Computed values

amorphous SiO2 with 4.1 OH per nm², reaction O-H* + SiMe(NMe2)3 → O-SiMe(NMe2)2* + HNMe2 (SiMe(NMe2)3 = tris(dimethylamino)(methyl)silane), 1.45 nm² cell, gas at 10 Pa / transition-state theory on optB88-vdW//r2SCAN+rVV10 (remark: r2SCAN+rVV10 missed its lab check on sticking probabilities; one patch of a glass that a learned potential made; the slab has a lower form) / Arrhenius activation energy of the reaction from the adsorbed state (250 °C) 0.80 eV / log10 of the rate constant of the reaction from the adsorbed state in s⁻¹ (250 °C) 4.4 / log10 of the reverse rate constant in s⁻¹ (250 °C) -0.4 / log10 of the reaction probability per collision (250 °C) -2.8